DFT results

* tetragonal BaCoS₂ (I4̄2d): r²SCAN linear response magnon band width W_mag (linear-response method) 72 meV, Weiss temperature from linear-response exchange parameters -236 K, magnon velocity from linear response 24.2 km/s, mean-field T_N from linear-response exchange constants 338 K
* LiNbO3-type LiO₃Os (R3c): r²SCAN linear response magnon band width W_mag (linear-response method) 263 meV
* LaNiO2 (P4/mmm): r²SCAN linear response magnon band width W_mag (linear-response method) 223 meV, Weiss temperature from linear-response exchange parameters -341 K, magnon velocity from linear response 82.8 km/s
* orthorhombic F₃NaNi (Pnma): r²SCAN linear response magnon band width W_mag (linear-response method) 64 meV
* rhombohedral NaO₃Os (R3̄c): r²SCAN linear response magnon band width W_mag (linear-response method) 241 meV, Weiss temperature from linear-response exchange parameters -624 K, magnon velocity from linear response 84.1 km/s
* CsCoO2 (C2): r²SCAN linear response magnon band width W_mag (linear-response method) 114 meV, Weiss temperature from linear-response exchange parameters -568 K, magnon velocity from linear response 36.6 km/s
* orthorhombic Ca₂CuO₃ (Immm): r²SCAN linear response magnon band width W_mag (linear-response method) 486 meV, Weiss temperature from linear-response exchange parameters -376 K, magnon velocity from linear response 276.3 km/s
* tetragonal CaHO₂V (P4/mmm): r²SCAN linear response magnon band width W_mag (linear-response method) 261 meV, Weiss temperature from linear-response exchange parameters -765 K, magnon velocity from linear response 101.7 km/s
* tetragonal F₆NiPdRb₂ (P4/mmm): r²SCAN linear response magnon band width W_mag (linear-response method) 266 meV, Weiss temperature from linear-response exchange parameters -669 K, magnon velocity from linear response 75.4 km/s
* cubic Ac₃Fe₄LaO₁₂ (Im3̄m): r²SCAN linear response magnon band width W_mag (linear-response method) 122 meV, Weiss temperature from linear-response exchange parameters -955 K, magnon velocity from linear response 42.9 km/s
* orthorhombic FeLi₂N₂ (Ibam): r²SCAN linear response magnon band width W_mag (linear-response method) 314 meV, Weiss temperature from linear-response exchange parameters -1948 K, magnon velocity from linear response 117.1 km/s
* CuMn2InTe4 (I-42m): r²SCAN linear response magnon band width W_mag (linear-response method) 24 meV, Weiss temperature from linear-response exchange parameters -267 K, magnon velocity from linear response 12.4 km/s
* Ni2MnSe3 (P63/mmc): r²SCAN linear response magnon band width W_mag (linear-response method) 305 meV, Weiss temperature from linear-response exchange parameters -408 K, magnon velocity from linear response 38.2 km/s
* orthorhombic MnRbTe₃Y (Cmcm): r²SCAN linear response magnon band width W_mag (linear-response method) 23 meV, Weiss temperature from linear-response exchange parameters -240 K, magnon velocity from linear response 15.5 km/s
* NaFeS2 (I-42d): r²SCAN linear response magnon band width W_mag (linear-response method) 191 meV, Weiss temperature from linear-response exchange parameters -1436 K, magnon velocity from linear response 70.7 km/s
* monoclinic La₂MnNiO₆, transition: Curie: r²SCAN+U linear response magnon band width W_mag (linear-response method) 197 meV